Be2K3P2F (I4/mmm)
functional: r2SCAN+rVV10
theoretical density: 2.29 g/cm3
cohesive energy per atom: 3.42 eV/atom

Ni2NaO4 (C2/m)
functional: r2SCAN
theoretical density: 4.50 g/cm3
formation energy with respect to competing phases: 32 meV/atom
cohesive energy per atom: 4.34 eV/atom
DOS at E_F: 0.50 per eV per atom

BeMnSc (Imma)
functional: r2SCAN
theoretical density: 4.03 g/cm3
cohesive energy per atom: 3.82 eV/atom
DOS at E_F: 0.442 per eV per atom

MnSb2 (I4/mcm)
functional: PBE
theoretical density: 7.81 g/cm3
formation energy with respect to competing phases: 82 meV/atom
cohesive energy per atom: 3.02 eV/atom
DOS at E_F: 0.51 per eV per atom

TaCuK2S4 (Fddd)
functional: r2SCAN+rVV10
theoretical density: 3.65 g/cm3
formation energy with respect to competing phases: -5 meV/atom
cohesive energy per atom: 4.57 eV/atom

PbYLi (F-43m)
functional: r2SCAN
theoretical density: 6.91 g/cm3
formation energy with respect to competing phases: 212 meV/atom
cohesive energy per atom: 3.31 eV/atom
DOS at E_F: 0.12 per eV per atom

Hg2BiCsCl6 (Pc)
functional: r2SCAN+rVV10
theoretical density: 5.29 g/cm3
formation energy with respect to competing phases: 26 meV/atom
cohesive energy per atom: 2.54 eV/atom

CuCoMn2Sb2 (P-4m2)
functional: r2SCAN
theoretical density: 7.55 g/cm3
formation energy with respect to competing phases: 8 meV/atom
cohesive energy per atom: 3.53 eV/atom
DOS at E_F: 0.32 per eV per atom

Ca(OH)2 (Pca21)
functional: r2SCAN+rVV10
theoretical density: 2.64 g/cm3
cohesive energy per atom: 4.54 eV/atom
observed: Ca(OH)2 (P-3m1): density 2.23 g/cm³ (298 K), cohesive energy 2097.9 kJ/mol (298 K, standard enthalpy of atomisation)

SbOF (C2221)
functional: PBE
theoretical density: 4.79 g/cm3
formation energy with respect to competing phases: 150 meV/atom
cohesive energy per atom: 3.95 eV/atom

Ba2C2O (C2/m)
functional: r2SCAN
theoretical density: 4.72 g/cm3
cohesive energy per atom: 5.53 eV/atom

rhombohedral BiFeO3 (R3c)
functional: r2SCAN+U
theoretical density: 8.30 g/cm3
formation energy with respect to competing phases: 4 meV/atom
observed: density 8.31 g/cm³ (polycrystal, pycnometer)

cinnabar HgTe
functional: PBE
theoretical density: 8.06 g/cm3
formation energy with respect to competing phases: 57 meV/atom
cohesive energy per atom: 1.41 eV/atom
observed: HgTe (F-43m): density 8.079 g/cm³ (single crystal, 290 K), cohesive energy 1.64 eV per atom

MnNiGd2O6 double perovskite
functional: PBE
theoretical density: 7.72 g/cm3
formation energy with respect to competing phases: 1 meV/atom
cohesive energy per atom: 5.91 eV/atom

AcTaO4 (Cmc21)
functional: r2SCAN
theoretical density: 9.18 g/cm3
formation energy with respect to competing phases: -86 meV/atom
cohesive energy per atom: 7.34 eV/atom

MoNICl2 (P-1)
functional: r2SCAN+D4
theoretical density: 3.73 g/cm3
formation energy with respect to competing phases: 89 meV/atom